- (10-12)-oriented hexagonal CaAuP surface in P63/mmc, AuP-terminated, with 2 Ca beneath: DFT (r2SCAN) outer atoms move out from slab middle (Au) -0.16 Å, outer atoms move out from slab middle (P) -0.14 Å
- (010)-oriented monoclinic YAgW2O8 surface in C2/m, Y-terminated, with 2 O and W beneath: DFT (r2SCAN) outer atoms move out from slab middle (Y) -0.60 Å
- (101)-oriented orthorhombic bismuth thiophosphate surface in Ibca, BiS4-terminated, with S beneath: r²SCAN+rVV10 outer atoms move out from slab middle (Bi) -0.50 Å
- (10-10)-oriented hexagonal LaMgZn surface in P-62m, La-terminated, with Zn beneath: DFT (r2SCAN) outer atoms move out from slab middle (La) -0.16 Å
- (110)-oriented cubic ZnTa2N4 surface in Fd-3m, terminated by a half-occupied layer of Ta, with N beneath: DFT (r2SCAN) outer atoms move out from slab middle (Ta) -0.18 Å
- (01-11)-oriented trigonal Ba2MgH6 surface in P-3m1, terminated by 2 H, with H beneath: DFT (r2SCAN) outer atoms move out from slab middle (H) -0.15 Å
- (100)-oriented tetragonal HfZrAu4 surface in P4/mmm, terminated by a half-occupied layer of ZrAu2, with HfAu2 beneath: DFT (r2SCAN) outer atoms move out from slab middle (Zr) -0.44 Å, outer atoms move out from slab middle (Au) -0.28 Å
- BaLaAgTe3 in Cmcm, (011) surface, ending in Ag over Te: r²SCAN+rVV10 outer atoms move out from slab middle (Ag) -0.39 Å
- rhodium(III) oxide(II), (010)-oriented surface, O-terminated, with 2 O beneath: DFT (r2SCAN) outer atoms move out from slab middle (O) -0.11 Å
- (110)-oriented face-centered cubic cobalt surface, Co-terminated, with Co beneath: DFT (r2SCAN) outer atoms move out from slab middle (Co) -0.16 Å
- Ca6Cu2Sn7 in C2/m, (100) surface, ending in Ca over Sn: DFT (r2SCAN) outer atoms move out from slab middle (Ca) -0.37 Å
- (100)-oriented orthorhombic La3SiN4F surface in Pnma, NF-terminated, with 2 La beneath: DFT (r2SCAN) outer atoms move out from slab middle (N) -0.14 Å, outer atoms move out from slab middle (F) -0.12 Å
- CeMg2Ni9 in R-3m, (01-12) surface, ending in 3 Ni over Mg: DFT (r2SCAN) outer atoms move out from slab middle (Ni) -0.11 Å
- (111)-oriented C15 Laves phase BaRh2 surface, terminated by a half-occupied layer of Rh, with Ba beneath: DFT (r2SCAN) outer atoms move out from slab middle (Rh) -0.66 Å